Calculated properties

Within r2SCAN meta-GGA, Ca3 Pd2 Zn9 [Immm, No. 71] is found to have a volume-specific absorption cross-section σ_abs/V of a small sphere in H₂O (400–700 nm) of 25 μm²/μm³ and a volume-specific absorption cross-section σ_abs/V of a small sphere in H₂O (700–1350 nm) of 3.4 μm²/μm³.
NaCeSn2Cl8 [P-1] was studied in r2SCAN+U, where its energy above the convex hull equals 51 meV atom⁻¹ and its mass density equals 3.11 g/cm3.
Pt3 Se8 V2 [Pbam, No. 55] was studied in r2SCAN meta-GGA, where its electric field gradient Vzz at V equals -3.75 ×10²¹ V/m², its EFG asymmetry parameter η at the V site equals 0.96, its magnitude of e²qQ/h at the V site equals 4.71 MHz and its highest V NQR frequency equals 0.910 MHz.
Pd4CuAl [Cmmm] was studied in r2SCAN meta-GGA, where its Im ε_inter at ħω = 3 eV equals 9.7 and its Im ε_inter at ħω = 5 eV equals 5.2.
Within r2SCAN meta-GGA, F8 Fr2 Zn3 [C2/m, No. 12] is found to have a mean Bader charge on francium atoms of 0.94 e, a mean Bader charge on zinc atoms of 1.50 e and a mean Bader charge on fluorine atoms of -0.80 e.
Within r2SCAN meta-GGA, Ga4 Ru1 Sc5 [P4/mmm, No. 123] is found to have a CIELAB lightness L* of 80, a redness (a*) of 1, a CIELAB b* (+ yellow, − blue) of 1 and a CIELAB chroma C* of 2.
C1 Fe1 Ru2 Sc1 [P4/mmm, No. 123] was studied in r2SCAN meta-GGA (remark: metallic, and in good metals electrons carry most of the heat), where its bulk/shear modulus ratio equals 2.08, its longitudinal sound velocity vL equals 6.64 km/s, its shear sound velocity equals 3.60 km/s, its Debye-averaged speed of sound equals 4.01 km/s, its TD equals 509 K and its κph,min equals 1.4 W/mK.
P3 Pt7 Sr2 Zn1 [I-4m2, No. 119] was studied in r2SCAN meta-GGA, where its Sr 4d PDOS at EF (states/eV/Sr atom) equals 0.18, its Pt 5d PDOS at EF (states/eV/Pt atom) equals 0.40, its Zn 3d PDOS at EF (states/eV/Zn atom) equals 0.006 and its P 3p PDOS at EF (states/eV/P atom) equals 0.44.
Within r2SCAN shifted to the HSE06 gap, SrNb2V2O11 [Cm] is found to have a photon energy hν at the 1 per micron onset of direct absorption of 3.96 eV, a computed absorption onset relative to the band gap of 0.26 eV, a photon energy hν at the 10 per micron onset of direct absorption of 4.39 eV, an α_dir(589 nm) of 0.00 per μm and a maximum theoretical PV efficiency for a 0.5-micrometer-thick absorber (direct absorption only) of 0.2 %.
As1 Br6 K2 Tl1 [R3, No. 146] was studied in r2SCAN+rVV10 shifted to the HSE06 gap, where its computed absorption onset relative to the band gap equals 0.03 eV, its photon energy hν at the 10 per micron onset of direct absorption equals 2.82 eV, its α_dir(589 nm) equals 0.00 per μm and its maximum theoretical PV efficiency for a 0.5-micrometer-thick absorber (direct absorption only) equals 17.3 %.
Mn5 O24 P6 Sb1 [P1, No. 1] was studied in r2SCAN+U, where its modulus of rigidity equals 47.1 GPa, its E-modulus equals 126 GPa, its Poisson's ratio equals 0.34, its mass density equals 3.58 g/cm3, its K equals 127 GPa and its universal anisotropy index A^U equals 0.40.
Ca3 Lu1 O12 Ti4 [Pm, No. 6] was studied in HSE06 hybrid DFT, where its largest sphere-integrated Ti moment magnitude equals 0.19 Bohr magnetons.
Within r2SCAN+U, K2Cu3FeF12 [P1] is found to have an opposite-spin valence band edge below the VBM of 0.18 eV and an absolute difference between majority- and minority-spin CBM energies of 1.91 eV.
Hf3Au2Al4 [C2/m] was studied in r2SCAN meta-GGA, where its atomic volume equals 18 Å³ per atom.
F6 Pu1 Ti1 [P-1, No. 2] was studied in r2SCAN+U, where its effective mass of electrons equals 9.80 m_e.
Al6 Ba1 Ni1 [P4/mmm, No. 123] was studied in r2SCAN meta-GGA, where its N(EF) equals 0.26 per eV per atom.